Calculated properties

We ran r2SCAN on N-site F at an a-type TED in gallium(III) nitride in P63mc (Burgers vector 1/3⟨11-20⟩, line along [0001], glide plane (1-100), core structure: 8 ring, one defect per 10.4 Å of line) and found that its nearest-neighbor distance of F at the dislocation core, charge state 0 is 1.90 Å, its net atomic charge of F at the dislocation core from Löwdin population analysis, charge state 0 is -0.40 e, its core-centre distance of the minimum-energy site, charge 0 is 0.5 Å and its excess Voronoi volume of its most stable site in the clean dislocation core, for charge state 0 is 4.4 %.